Simulation summary

B4 zinc oxide, H_{i}-Si_{Zn} pair, spin-polarized, total moment 1 μB at charge state +2 and 0 μB at charge state +1; HISS (remark: one charge is never the lowest (negative U); the pair isn't bound at some charges); ΔQ (+2/+1): 2.77 amu^½ Å; max. atomic displacement, +2/+1: 0.53 Å
vacant Ga site near the interface of pseudomorphic In0.5Ga0.5As on InP(001), 5.2 Å deep in In0.5Ga0.5As, measured from interface 1, 4-fold coordinated by As; HSE06 hybrid DFT (remark: one site in one model; one charge is only metastable; the defect moves or rebonds away from this site; a broken-symmetry spin state; this method missed its lab check; includes rebonding); ΔQ (0/-1): 21.3 amu^½ Å
zircon (ZrSiO4), Vac_{Si}, spin-polarized, total moment 0 μB at charge state -2 and 1 μB at charge state -3, not the lowest-energy structure but a metastable one at charge state -2; r2SCAN meta-GGA (remark: one charge is never the lowest (negative U)); ΔQ (-2/-3): 6.70 amu^½ Å; max. atomic displacement, -2/-3: 1.25 Å
monoclinic HfO2 (space group P21/c), Al on Hf's site next to Al on Hf's site, net spin 1 μB at charge +1 and 0 μB at charge 0; HISS (remark: the same atoms are lower as another defect); ΔQ (+1/0): 3.66 amu^½ Å; max. atomic displacement, +1/0: 0.14 Å
an O vacancy near the interface of HfO2 on In-terminated InP(001), 2.1 Å into the amorphous HfO2 from interface 1, the upper cation-terminated (001) face of InP against HfO2, at a site bonded to 3 Hf; HSE06 hybrid DFT (remark: one site in one model; one charge is only metastable; includes a wider rearrangement of the stack; the carrier is trapped on other atoms nearby; not converged with the cell's size; a lower structure may be missing; this method missed its lab check; includes rebonding); ΔQ (+2/0): 32.6 amu^½ Å
zinc-blende SiGe (space group #216), Vac_{Ge}-Ga_{Si} pair, ordered alloy, total magnetic moment 0 μB for q = +1 and 1 μB for q = 0; r2SCAN meta-GGA (remark: the same atoms are lower as another defect; one charge would lose its carrier to a band); ΔQ (+1/0): 2.60 amu^½ Å; max. atomic displacement, +1/0: 0.20 Å
zinc-blende gallium arsenide (space group #216), H_{i}-Vac_{As} pair, spin-polarized, total moment 1 μB at charge state -1 and 0 μB at charge state -2; HISS (remark: one charge is never the lowest (negative U); the same atoms are lower as another defect); ΔQ (-1/-2): 13.68 amu^½ Å; max. atomic displacement, -1/-2: 1.35 Å
wurtzite gallium nitride (space group #186), P_{N}-Ca_{Ga} pair, spin-polarized, total moment 0 μB at charge state +1 and 1 μB at charge state 0, not the lowest-energy structure but a metastable one at charge state 0; HSE06 hybrid DFT; ΔQ (+1/0): 7.08 amu^½ Å; max. atomic displacement, +1/0: 0.65 Å
anatase TiO2 (space group I41/amd), Fe on Ti's site, net spin 4 μB at charge 0 and 5 μB at charge -1; r2SCAN meta-GGA; ΔQ (0/-1): 2.07 amu^½ Å; max. atomic displacement, 0/-1: 0.21 Å
4H-silicon carbide, Sc_{Si}-P_{C} pair, on the quasi-cubic site of C and the quasi-cubic site of Si, net spin 1 μB at charge +1 and 0 μB at charge 0; HSE06 hybrid DFT; ΔQ (+1/0): 0.94 amu^½ Å; max. atomic displacement, +1/0: 0.11 Å
low quartz (silica), H_{i}-Al_{Si} pair, spin-polarized, total moment 0 μB at charge state 0 and 1 μB at charge state -1; HISS (remark: one charge is never the lowest (negative U)); ΔQ (0/-1): 3.95 amu^½ Å; max. atomic displacement, 0/-1: 1.48 Å
single arsenic vacancy near the interface of fully strained In0.5Al0.5As on (001)-oriented In0.5Ga0.5As, 0.7 Å into the In0.5Ga0.5As from interface 1, at a site bonded to 1 Al + 1 Ga + 2 In; HSE06 hybrid DFT (remark: one site in one model; one charge is only metastable; the defect moves or rebonds away from this site; not converged with the cell's size; this method missed its lab check; includes rebonding); ΔQ (-1/-3): 12.5 amu^½ Å